According to optB88-vdW//r2SCAN+rVV10, the reaction [C8H10N]* + Ru(EtCp)2 → EtCp* + [C8H10N]Ru(EtCp)* (Ru(EtCp)2 = bis(ethylcyclopentadienyl)ruthenium) at a full inhibitor layer of N,N-dimethylaniline (bound by PhNMe2 → C8H10N* + ½ H2; 1.9 per nm²) on clean (0001) facet of Ru (1.57 nm² supercell) (remark: not checked against measurements; a structure isn't fully relaxed; from a constrained structure, not a true saddle) has a ΔE‡ relative to the separated reactants of 5.79 eV and an ETS − EIS, with the adsorbed state as initial state (IS) of 6.77 eV. According to r2SCAN on r2SCAN+rVV10 geometries, the reaction Si-Si + H2O → Si-OH + H-Si of one molecule with one Si-Si bond in amorphous hydrogenated silicon-rich nitride (SiN:H) with 13 atomic percent hydrogen (simulation cell Si52N56H16) (at one 2.37 Å bond picked for a low product, with the attacked Si bonded to 3 N and 1 Si, and the leaving Si to 3 N and 1 Si at angles of 98°, 98° and 117° to the bond) (remark: barely checked against measurements; the glass is a bond-switching model; probably about 0.2 eV too low, to judge by coupled cluster on molecules) has a transition-state energy relative to the gas-phase molecule and pristine glass of 2.52 eV and a transition-state energy above the molecule's lowest state beside the bond of 1.85 eV. According to r2SCAN+rVV10, the reaction O-H* + Ti(NMe2)4 → O-Ti(NMe2)3* + HNMe2 (Ti(NMe2)4 = tetrakis(dimethylamido)titanium) at a full inhibitor layer of acetic acid (bound by AcOH + OH* → C2H3O2* + H2O; 4.1 per nm²), less one molecule per cell, on a-TiO2 with a surface OH coverage of 4.1 per nm² (1.46 nm² supercell) (remark: not checked against measurements; from a constrained structure, not a true saddle; one patch of a glass that a learned potential made) has a ΔE‡ relative to the separated reactants of -0.84 eV. According to rev-vdW-DF2//r2SCAN+rVV10, the reaction HfCl4 → HfCl3* + Cl* at a full inhibitor layer of pyridine (bound by pyridine → C5H4N* + H*; 3.8 per nm²), less one molecule per cell, on bare C54-phase TiSi2(001) (1.57 nm² supercell) (remark: not checked against measurements; a higher saddle may lie on the way; the slab has a lower form) has a ΔE‡ relative to the separated reactants of -0.33 eV, an ETS − EIS, with the adsorbed state as initial state (IS) of 0.60 eV and a TS energy on the inhibited surface relative to that on the uninhibited surface, each at its best site of 2.89 eV. At the rev-vdW-DF2//r2SCAN+rVV10 level, the reaction [C4H10O3Si]H* + Ru(EtCp)2 → [C4H10O3Si]Ru(EtCp)* + EtCpH (Ru(EtCp)2 = bis(ethylcyclopentadienyl)ruthenium) at a full inhibitor layer of butyltrihydroxysilane (bound by Si(nBu)(OH)3 + NH2* → SiC4H11O3* + NH3; 3.4 per nm²) on amorphous Si3N4 with 4.3×10¹⁴ cm⁻² NH2 and 4.3×10¹⁴ cm⁻² NH (1.16 nm² supercell) (remark: not checked against measurements; its edge-sharing tetrahedra may be unusually reactive; one patch of a glass that a learned potential made; the slab has a lower form) shows a ΔE‡ relative to the separated reactants of 2.28 eV, an ETS − EIS, with the adsorbed state as initial state (IS) of 3.14 eV, an adsorbed-product state energy with respect to the isolated reactants of 1.60 eV and a ΔE, separated reactants → separated products of 2.27 eV. According to r2SCAN+rVV10, the reaction [C4H7O]* + HfCp2Me2 → Me* + [C4H7O]Hf(C5H5)2Me* (HfCp2Me2 = bis(cyclopentadienyl)dimethylhafnium) at a full inhibitor layer of butanal (bound by butanal → C4H7O* + ½ H2; 4.0 per nm²), less one molecule per cell, on clean (110) facet of W (1.48 nm² supercell) (remark: not checked against measurements) has a ΔE‡ relative to the separated reactants of 0.23 eV, an ETS − EIS, with the adsorbed state as initial state (IS) of 1.17 eV and an adsorbed-product state energy with respect to the isolated reactants of -1.30 eV. According to HSE06-D3(BJ)//r2SCAN+rVV10, the reaction MoF6 → MoF5* + F* at a full inhibitor layer of acetic acid (bound by AcOH + OH* → C2H3O2* + H2O; 3.4 per nm²), less one molecule per cell, on a-SiO2 with a surface OH coverage of 4.1 per nm² (1.45 nm² supercell) (remark: not checked against measurements; an unconfirmed saddle; one patch of a glass that a learned potential made; the slab has a lower form) has a ΔE‡ relative to the separated reactants of 1.01 eV and an ETS − EIS, with the adsorbed state as initial state (IS) of 1.25 eV. At the optB88-vdW//r2SCAN+rVV10 level, the reaction WF6 → WF5* + F* on a-Al2O3 with a surface OH coverage of 7.2 per nm² (1.11 nm² supercell) (remark: r2SCAN+rVV10 missed its lab check on barriers; a higher saddle may lie on the way; one patch of a glass that a learned potential made; other bonds change too; the saddle may be that of another motion; the slab has a lower form) shows a ΔE‡ relative to the separated reactants of -1.30 eV. According to r2SCAN+rVV10, the reaction Ru(C6H6)(chd) → Ru(chd)* + C6H6* (and then C6H6 leaves to the gas; Ru(C6H6)(chd) = (benzene)(1,3-cyclohexadiene)ruthenium) on clean TiN (100) facet (1.16 nm² supercell) (remark: this method missed its lab check on barriers; a higher saddle may lie on the way) has a ΔE‡ relative to the separated reactants of -0.96 eV. At the r2SCAN+rVV10 level, the reaction [CH3S]* + Mo(CO)6 → [CH3S]Mo(CO)5* + CO at a full inhibitor layer of methanethiol (bound by MeSH → CH3S* + ½ H2; 7.8 per nm²), less one molecule per cell, on clean (110) facet of Mo (1.54 nm² supercell) (remark: not checked against measurements; the top may be a constrained point on the way into the layer) shows a ΔE‡ relative to the separated reactants of 0.59 eV. At the PBE0-D3(BJ) on r2SCAN+rVV10 geometries level, the reaction Si-Si + NH3 → Si-NH2 + H-Si of one molecule with one Si-Si bond in a-Si:H (10% H, H12Si108 cell) (one scissile bond of 2.49 Å, chosen for a low-energy TS, Si under attack linked to 4 Si, leaving-group Si linked to 4 Si at 82°, 111° and 132° to the scissile bond) (remark: barely checked against measurements; a learned potential made the glass; some cells of the glass have a lower form; probably about 0.2 eV too low, to judge by coupled cluster on molecules; the highest of 2 saddles) shows a transition-state energy relative to the gas-phase molecule and pristine glass of 0.47 eV. At the r2SCAN+rVV10 level, the reaction O-H* + MoO2Cl2 → O-MoO2Cl* + HCl at a full inhibitor layer of (dimethylamino)trimethylsilane (bound by SiMe3(NMe2) + H* → SiC3H9* + C2H7N; 3.0 per nm²), less one molecule per cell, on hydroxylated monoclinic ZrO2 (-111) surface with a bridging OH density of 4.5 nm⁻² (1.33 nm² supercell) (remark: not checked against measurements; from a constrained structure, not a true saddle; the products lie above the transition state) shows a ΔE‡ relative to the separated reactants of -2.06 eV and a TS energy on the inhibited surface relative to that on the uninhibited surface, each at its best site of 0.11 eV. According to HSE06-D3(BJ)//r2SCAN+rVV10, the reaction O-[C3H9Si]* + Hf(NMe2)4 → O-Hf(NMe2)3* + [C3H9Si]NMe2 (Hf(NMe2)4 = tetrakis(dimethylamido)hafnium) at a full inhibitor layer of (diethylamino)trimethylsilane (bound by SiMe3(NEt2) + H* → SiC3H9* + C4H11N; 2.5 per nm²), less one molecule per cell, on a-HfO2 with a surface OH coverage of 6.7 per nm² (1.19 nm² supercell) (remark: not checked against measurements; an unconfirmed saddle; one patch of a glass that a learned potential made; other bonds change too) has a ΔE‡ relative to the separated reactants of 0.30 eV and an ETS − EIS, with the adsorbed state as initial state (IS) of 1.55 eV. According to r2SCAN+rVV10, the reaction Si-O + HCl → Si-Cl + H-O of one molecule with one Si-O bond in amorphous silicon oxycarbide with 9% C and no H (modelled as Si42C10O64) (at one 1.66 Å bond picked as typical, with the attacked Si bonded to 3 O and 1 C, and the leaving O to 2 Si at an angle of 129° to the bond) (remark: barely checked against measurements; the glass is a bond-switching model; probably about 0.2 eV too low, to judge by coupled cluster on molecules) has a transition-state energy relative to the gas-phase molecule and pristine glass of 1.76 eV and a transition-state energy above the molecule's lowest state beside the bond of 2.19 eV. According to rev-vdW-DF2//r2SCAN+rVV10, the reaction O-[C3H9Si]* + HfCl4 → O-HfCl3* + [C3H9Si]Cl at a full inhibitor layer of (dimethylamino)trimethylsilane (bound by SiMe3(NMe2) + H* → SiC3H9* + C2H7N; 2.8 per nm²) on Cu2O(100) with 5.6 bridging OH per 100 Å² (model for the native oxide on copper) (1.43 nm² supercell) (remark: not checked against measurements) has a ΔE‡ relative to the separated reactants of 1.95 eV and an ETS − EIS, with the adsorbed state as initial state (IS) of 2.28 eV. According to r2SCAN on r2SCAN+rVV10 geometries, the reaction B-O + HF → B-F + H-O of one molecule with one B-O bond in BSG (Si30B8O72, B:Si = 4:15) (one scissile bond (1.37 Å, chosen for a low TS), attacked B center bound to 3 O, leaving-group O to 1 B and 1 Si at 125° to the scissile bond) (remark: barely checked against measurements; the glass is a bond-switching model; probably about 0.2 eV too low, to judge by coupled cluster on molecules; the attacked bond doesn't fully break) has a transition-state energy relative to the gas-phase molecule and pristine glass of 0.53 eV and a transition-state energy above the molecule's lowest state beside the bond of 0.88 eV. At the optB88-vdW//r2SCAN+rVV10 level, the reaction HfCp(NMe2)3 → Hf(C5H5)(NMe2)2* + NMe2* (HfCp(NMe2)3 = (cyclopentadienyl)tris(dimethylamido)hafnium) at a full inhibitor layer of 3-hexyne (bound by hexyne → C6H9* + ½ H2; 2.7 per nm²), less one molecule per cell, on clean (111) facet of Cu (1.48 nm² supercell) (remark: not checked against measurements; an unconfirmed saddle; the inhibitors move aside, over an unknown barrier) shows a ΔE‡ relative to the separated reactants of 0.97 eV, an ETS − EIS, with the adsorbed state as initial state (IS) of 2.16 eV and a TS energy on the inhibited surface relative to that on the uninhibited surface, each at its best site of 1.37 eV. According to rev-vdW-DF2 on r2SCAN+rVV10 geometries, the reaction Si-O + HF → Si-F + H-O of one molecule with one Si-O bond in OSG (SiCOH) with a Si-CH2-Si to Si-O-Si ratio of 1:3 (Si32C16O48H32 cell) (scissile bond of 1.62 Å chosen to give a low-energy transition structure, attacked Si center bearing 3 O and 1 C, departing O 2-fold coordinated by Si with a bond angle of 127°) (remark: barely checked against measurements; the glass is a bond-switching model; probably about 0.2 eV too low, to judge by coupled cluster on molecules; the attacked bond doesn't fully break) has a transition-state energy relative to the gas-phase molecule and pristine glass of 0.46 eV and a transition-state energy above the molecule's lowest state beside the bond of 1.00 eV. At the rev-vdW-DF2//r2SCAN+rVV10 level, the reaction Ru(EtCp)2 → C14H17Ru* + H* (by C-H scission; Ru(EtCp)2 = bis(ethylcyclopentadienyl)ruthenium) at a full inhibitor layer of ethanol (bound by EtOH → C2H5O* + ½ H2; 5.4 per nm²) on clean (0001) facet of Co (1.47 nm² supercell) (remark: not checked against measurements; an unconfirmed saddle; the inhibitors move aside, over an unknown barrier) shows a ΔE‡ relative to the separated reactants of 2.22 eV, an ETS − EIS, with the adsorbed state as initial state (IS) of 2.77 eV and a TS energy on the inhibited surface relative to that on the uninhibited surface, each at its best site of 2.60 eV. According to r2SCAN on r2SCAN+rVV10 geometries, the reaction C=C + H2O → C(OH)-CH of one molecule with one C=C bond in hydrogenated amorphous carbon (a-C:H, 36 at.% H, C96H54 cell) (at one 1.33 Å bond picked as typical, with the attacked C bonded to 3 C, and the double bond's other C to 3 C at angles of 108° and 125° to the bond) (remark: barely checked against measurements; the glass is a bond-switching model; probably about 0.2 eV too low, to judge by coupled cluster on molecules; the highest of 2 saddles) has a transition-state energy relative to the gas-phase molecule and pristine glass of 2.78 eV and a transition-state energy above the molecule's lowest state beside the bond of 2.74 eV. At the r2SCAN+rVV10 level, the reaction Ru(EtCp)2 → C14H17Ru* + H* (by C-H scission, on the surface's metal atoms; Ru(EtCp)2 = bis(ethylcyclopentadienyl)ruthenium) at a full inhibitor layer of (dimethylamino)trimethylsilane (bound by SiMe3(NMe2) + H* → SiC3H9* + C2H7N; 2.5 per nm²), less one molecule per cell, on amorphous RuO2 film on Ru(0001) bearing 3.8 OH/nm² (model of the native oxide on Ru) (1.57 nm² supercell) (remark: not checked against measurements; from a constrained structure, not a true saddle; one patch of a glass that a learned potential made) shows a ΔE‡ relative to the separated reactants of -0.10 eV, an ETS − EIS, with the adsorbed state as initial state (IS) of 0.80 eV and a TS energy on the inhibited surface relative to that on the uninhibited surface, each at its best site of -0.04 eV. At the r2SCAN+rVV10 level, the reaction Si-CH3 + H2O → Si-OH + CH4 of one molecule with one Si-CH3 bond in hydrogenated amorphous silicon carbonitride (SiCN:H) with 39% H (modelled as Si36N22C28H54) (lowest found in a search over such bonds) (remark: barely checked against measurements; the glass is a bond-switching model; probably about 0.2 eV too low, to judge by coupled cluster on molecules) shows a transition-state energy relative to the gas-phase molecule and pristine glass of 1.33 eV. At the rev-vdW-DF2 on r2SCAN+rVV10 geometries level, the reaction B-O + H2 → B-H + H-O of one molecule with one B-O bond in BPSG with an atomic ratio B:P:Si = 3:2:14 (modeled as Si28B6P4O75) (single reaction site chosen for low E_product, 1.36 Å bond, first shell of attacked B: 3 O, of leaving O: 1 B and 1 Si, θ(B–O–Si) = 149°) (remark: barely checked against measurements; the glass is a bond-switching model; probably about 0.2 eV too low, to judge by coupled cluster on molecules) shows a transition-state energy relative to the gas-phase molecule and pristine glass of 2.04 eV and a transition-state energy above the molecule's lowest state beside the bond of 2.13 eV. According to rev-vdW-DF2 on r2SCAN+rVV10 geometries, the reaction Si-C + HF → Si-F + H-C of one molecule with one Si-C bond in amorphous SiOCN with 11 at.% H (Si40O40N18C10H14 model) (one bond chosen as representative, 1.84 Å long, coordination 1 O + 3 C at the attacked Si and 2 H + 2 Si at the leaving C, angles to the bond at that C 105°, 109°, 114°) (remark: barely checked against measurements; the glass is a bond-switching model; probably about 0.2 eV too low, to judge by coupled cluster on molecules) has a transition-state energy relative to the gas-phase molecule and pristine glass of 1.51 eV and a transition-state energy above the molecule's lowest state beside the bond of 0.89 eV. At the r2SCAN+rVV10 level, the reaction N-H* + MoO2Cl2 → N-MoO2Cl* + HCl on (3 NH2 + 1 NH3) per 4 top Al atoms on AlN(0001) (1.00 nm² supercell) (remark: this method missed its lab check on barriers; a higher saddle may lie on the way; a lower path may exist; other bonds change too; the polar slab has an unscreened field; the saddle may be that of another motion) shows a ΔE‡ relative to the separated reactants of -0.16 eV.